La5N4F(0 0 1) slab [Immm], outermost layer half a plane of LaF, subsurface N by r2SCAN -> direction-averaged surface stress (tensile positive) 0.7 N/m
Y6Pt13Al4 [Im-3m], (110) surface, ending in half a plane of Al over Pt by r2SCAN -> direction-averaged surface stress (tensile positive) 1.2 N/m
LaIrIn4(0 1 0) slab [Cmcm], outermost layer half a plane of In, subsurface In by r2SCAN -> direction-averaged surface stress (tensile positive) 0.4 N/m
Na2H4Te2O7 [P-1], (010) surface, ending in H over H, O, HO and H by r2SCAN -> direction-averaged surface stress (tensile positive) 0.0 N/m
Sr3Al2Bi4(1 0 -1) slab [C2/c], outermost layer AlBi, subsurface Sr by r2SCAN+rVV10 -> direction-averaged surface stress (tensile positive) 0.3 N/m
Hg4SeS3 [Pmn21], (010) surface, ending in Hg2SeS over Hg2S2 by r2SCAN+rVV10 -> direction-averaged surface stress (tensile positive) 0.4 N/m
trirutile CuTa2O6(0 0 1) slab, outermost layer half a plane of CuO2, subsurface TaO2 by r2SCAN -> direction-averaged surface stress (tensile positive) -0.8 N/m
Sc3IrC4 [Immm], (112) surface, ending in C over Sc by r2SCAN -> direction-averaged surface stress (tensile positive) 1.0 N/m
SrIn4(0 0 1) slab [C2/m], outermost layer In, subsurface In and Sr by r2SCAN -> direction-averaged surface stress (tensile positive) 1.5 N/m
L12 HfIr3(1 1 1) slab, outermost layer HfIr3, subsurface HfIr3 by r2SCAN -> direction-averaged surface stress (tensile positive) 2.5 N/m
SrIrGe3(1 0 0) slab [I4mm], outermost layer SrIrGe3, subsurface SrIrGe3 by r2SCAN -> direction-averaged surface stress (tensile positive) 1.3 N/m
Ca2Zn3Ga4Ge [P-4m2], (112) surface, ending in ZnGa over Ca2ZnGa2Ge by r2SCAN -> direction-averaged surface stress (tensile positive) 1.6 N/m
Ba3CaNb2O9(01-12) slab [P-3m1], outermost layer half a plane of O, subsurface BaNb by r2SCAN -> direction-averaged surface stress (tensile positive) 0.1 N/m
LiYbO2(1 0 1) slab [I41/amd], outermost layer Li2O2, subsurface Yb2O by r2SCAN -> direction-averaged surface stress (tensile positive) 0.5 N/m
Nd3UO6Cl3(11-20) slab [P63/m], outermost layer Cl, subsurface Cl, half a plane of Nd, 2 O and Nd by r2SCAN (remark: 4f levels left out) -> direction-averaged surface stress (tensile positive) 0.3 N/m
Fe3Ir8 [C2/m], (010) surface, ending in Fe3Ir8 over Fe3Ir8 by r2SCAN -> direction-averaged surface stress (tensile positive) 2.1 N/m
NiIr2(1 1 0) slab [Immm], outermost layer NiIr2, subsurface NiIr2 by r2SCAN -> direction-averaged surface stress (tensile positive) 4.3 N/m
Ag(1 1 1) slab, outermost layer Ag, subsurface Ag by r2SCAN -> direction-averaged surface stress (tensile positive) 1.2 N/m
HoNi2Ge2(1 0 3) slab [I4/mmm], outermost layer Ni, subsurface Ge by r2SCAN -> direction-averaged surface stress (tensile positive) 1.2 N/m
Ta2NiS5 [Cmcm], (021) surface, ending in S over S, Ta, Ni and S by r2SCAN+rVV10 -> direction-averaged surface stress (tensile positive) 0.4 N/m
Cr2IrB2(2 2 1) slab [Pnnm], outermost layer Cr2B2, subsurface Ir by r2SCAN -> direction-averaged surface stress (tensile positive) 2.3 N/m
Pb2UTeO8(0 1 0) slab [P21/c], outermost layer O, subsurface Pb by r2SCAN -> direction-averaged surface stress (tensile positive) -0.3 N/m
LaMg2Ni(1 0 0) slab [Cmcm], outermost layer LaMg2Ni, subsurface LaMg2Ni by r2SCAN -> direction-averaged surface stress (tensile positive) 0.7 N/m
Y4C5(1 1 0) slab [Pbam], outermost layer C, subsurface C and Y by r2SCAN -> direction-averaged surface stress (tensile positive) -0.4 N/m
LaMg4Pd(0 0 1) slab [Pmma], outermost layer La, subsurface 2 Mg by r2SCAN -> direction-averaged surface stress (tensile positive) 1.2 N/m
Rh2TiAl(0 0 1) slab [I4/mmm], outermost layer half a plane of Rh, subsurface TiAl by r2SCAN -> direction-averaged surface stress (tensile positive) 1.5 N/m
C10H8CdClN3O2(0 1 0) slab [P-1], outermost layer Cl, subsurface 2 H by r2SCAN+rVV10 -> direction-averaged surface stress (tensile positive) -0.1 N/m
Sc5TaC4(2 0 -1) slab [C2/m], outermost layer half a plane of Sc, subsurface Sc and 2 C by r2SCAN -> direction-averaged surface stress (tensile positive) -0.7 N/m
Au2Al(2 1 0) slab [Pnma], outermost layer Au4Al2, subsurface Au2Al by r2SCAN -> direction-averaged surface stress (tensile positive) 3.2 N/m
ScCu2Al [Fm-3m], (110) surface, ending in ScCu2Al over ScCu2Al by r2SCAN -> direction-averaged surface stress (tensile positive) 1.9 N/m
SrAg2TiS4(0 0 1) slab [I222], outermost layer Ag, subsurface 2 S by r2SCAN -> direction-averaged surface stress (tensile positive) 1.4 N/m
Hf2GaSb3 [P-4m2], (100) surface, ending in half a plane of HfGaSb over HfSb2 by r2SCAN -> direction-averaged surface stress (tensile positive) 0.5 N/m